Computed values

[DFT-HSE06] vacant Si site near the interface between a SiO₂ overlayer and Si₀.₇₅Ge₀.₂₅(001) constrained to the in-plane lattice of Si, 3.5 Å from interface 1 on the Si₀.₇₅Ge₀.₂₅ side (remark: one site in one model; a nearby site is lower; a lower state of another sort isn't counted; includes a wider rearrangement of the stack; this method missed its lab check): transition level above valence band of Si0.75Ge0.25 (0/-1) = 0.43 eV, transition level above valence band of Si0.75Ge0.25 (-1/-2) = 0.75 eV